Q: What does r²SCAN+rVV10 give for Mg2HgS3 (Cc)?
A: The bulk modulus is 61 GPa.

Q: What does DFT-r2SCAN give for a neutral Mn monovacancy (V_Mn) in MnRuAs2 (Pmc2_1)?
A: The change of the net moment by a vacancy is -1.66 μB.

Task: estimate the r²SCAN+rVV10 result for the (102) surface plane of Ba2SnSb3 (Pm).
Answer: surface energy 0.54 J/m²

Q: What does DFT-r2SCAN give for CuPdO2 (Pmna)?
A: The volume is 11.6 Å³ per atom.